Ta5N6 in P-62m / r²SCAN / density 12.12 g/cm³ / energy above competing phases 328 meV/atom / cohesive energy 7.23 eV/atom / states at Fermi level 0.23 per eV per atom
Th$_2$NF$_5$ in I4$_1$/amd, No. 141 / r2SCAN+rVV10 / density 8.35 g/cm³ / energy above competing phases 65 meV/atom / cohesive energy 6.67 eV/atom
La$_2$HfSe$_5$ in Pnma, No. 62 / r2SCAN+rVV10 / density 7.18 g/cm³ / energy above competing phases -24 meV/atom / cohesive energy 5.66 eV/atom
Ni2Sb3As3 in R-3 / r²SCAN / density 6.97 g/cm³ / energy above competing phases 49 meV/atom / cohesive energy 3.34 eV/atom / states at Fermi level 0.55 per eV per atom
Ni$_9$O$_8$F$_2$ in C2/m, No. 12 / r2SCAN+U / density 6.19 g/cm³
LuSc2Pt4In in P4/mmm / r²SCAN / density 13.24 g/cm³ / cohesive energy 5.86 eV/atom / states at Fermi level 0.45 per eV per atom
LaAuPb in F$\bar{4}$3m, No. 216 / GGA-PBE / density 10.11 g/cm³ / energy above competing phases -77 meV/atom / cohesive energy 4.16 eV/atom / states at Fermi level 0.02 per eV per atom
Ba2Nb5O9 in P4/mmm / r²SCAN / density 6.86 g/cm³ / energy above competing phases -11 meV/atom / cohesive energy 6.68 eV/atom / states at Fermi level 0.14 per eV per atom